When the band of the umbrella of SiH3 bonded to O (one mode per cell) at the reacting site before the step O-SiH3* + H2O → O-SiH2(OH)* + H2 (earlier: SiH3(NiPr2) binds at O-H and loses NiPr2 as HNiPr2) on alpha-cristobalite SiO2 (101) surface carrying 4.9 × 10¹⁴ single silanols/cm² (1.6 nm² surface cell) is calculated with PBEsol (remark: such values missed their lab check in r2SCAN+rVV10), the harmonic normal-mode frequency is 949 cm^-1.

We ran r2SCAN+rVV10 on the band of the Si-C stretch of CH2 bonded to C and Si (mixed with the skeletal bend at Si bonded to C, two Cl and N; 2 modes per cell) at the reacting site after the step N-H* + Si(nPr)Cl3 → N-Si(nPr)Cl2* + HCl on β-Si3N4(0001) (NH2: 6.0 nm⁻², NH: 6.0 nm⁻²) (1.5 nm² surface cell) (remark: such values missed their lab check in r2SCAN+rVV10; the product may have lower forms) and found that its mean harmonic wavenumber weighted by IR intensity is 738 cm^-1.